NbAuK2Se4 (Fddd); r2SCAN+rVV10; absolute value of eQV_zz/h at the gold nucleus 175 MHz; highest-frequency Au NQR line 87.9 MHz
Rh2CuZn (P4/mmm); r2SCAN with spin–orbit coupling; magnetocrystalline anisotropy coefficient -0.41 MJ/m³; MAE -0.067 meV per magnetic atom
Ag3PtY4 (P4/mmm); r²SCAN; electric field gradient V_zz at Pt -3.61 ×10²¹ V/m²; asymmetry parameter of the electric field gradient at Pt 0.00
AlHg2CuTe4 (Pmn21), Gd_Hg center, in the growth that favours it most; r2SCAN+rVV10 with HSE06 band edges; formation energy at the VBM for charge state +1 0.99 eV; formation energy at the VBM for charge state -1 2.50 eV
Ga2AuAgCa (Imm2); r²SCAN; electric field gradient V_zz at Au 16.6 ×10²¹ V/m²; asymmetry parameter of the electric field gradient at Au 0.59; absolute value of eQV_zz/h at the gold nucleus 220 MHz; highest-frequency Au NQR line 116 MHz
rhombohedral Sb2TeSe2(0001) grown on rhombohedral SmSI(0001); r2SCAN+rVV10; interfacial dipole shift -0.09 eV
tetragonal hafnium oxide, Sc_Hf center, in the growth that favours it most; r2SCAN with HSE06 band edges; defect formation enthalpy with the Fermi energy at midgap -0.46 eV
Al2FeY6 (P-62m); r2SCAN with spin–orbit coupling; magnetocrystalline anisotropy coefficient -0.11 MJ/m³; MAE -0.16 meV per magnetic atom
CrHfP (Pnma); r2SCAN with spin–orbit coupling; magnetocrystalline anisotropy coefficient 0.87 MJ/m³; MAE 0.24 meV per magnetic atom
La2Zr2O7 (C2/m), Nb on Zr's site; r2SCAN with HSE06 band edges; (+1/0) defect level above the top of the valence band 4.74 eV; (+1/0) defect level below the bottom of the conduction band 0.90 eV; (0/-1) defect level below the bottom of the conduction band 0.31 eV
MgV0.25Al1.75O4 (Fd-3m), random alloy; r2SCAN+U; mean V–O NN distance 2.01 Å; mean Al–O NN distance 1.92 Å
IrCu7Zn4 (P-1), 193Ir Mössbauer spectrum; r²SCAN; Ir quadrupole splitting 0.88 mm/s; electric field gradient V_zz at Ir 5.32 ×10²¹ V/m²; asymmetry parameter of the electric field gradient at Ir 0.69
FeCrVTi (P4mm); r2SCAN with spin–orbit coupling; Cr orbital moment for magnetization along the a axis -0.005 μB; Fe orbital moment for magnetization along the a axis 0.039 μB
Y5IrIn4 (P4/mmm), 193Ir Mössbauer spectrum; r²SCAN; Ir quadrupole splitting 1.08 mm/s; electric field gradient V_zz at Ir 6.98 ×10²¹ V/m²; asymmetry parameter of the electric field gradient at Ir 0.00
BaCdSbF (P4/nmm); HSE06 with spin–orbit coupling; intrinsic σ/τ at room temperature 6.8e-06 ×10¹⁸ per Ω m s
ZrTiAl (Cmcm); r²SCAN; T_CW 28 K